Calculated properties

Task: estimate the DFT (PBEsol) result for the (111) face of cubic NbW (Fd-3m) (7.4 Å thick).
Answer: surface energy per unit area 3.3 J m-2

Task: estimate the MS0 result for Na substituting for Sc in thortveitite (Sc2Si2O7) (C2/m) (1 in 6).
Answer: M_tot per cell 1.999 Bohr magnetons and largest on-site spin moment 0.304 Bohr magnetons

Task: estimate the hybrid DFT (HSE06) result for the (11-20) face of rhombohedral CoPt2Cu (R3m) (8.0 Å thick) (remark: doubtful: it includes the strain energy of another functional's geometry).
Answer: surface energy per unit area 1.7 J m-2

Q: What does DFT (PBEsol) give for tetragonal MnNiZn6 (P4/mmm)?
A: The DOS near EF (about ±0.4 eV) is 0.393 states/eV per atom, the spin polarization P close to the Fermi level is -9.83 % and the largest on-site spin moment is 2.865 Bohr magnetons.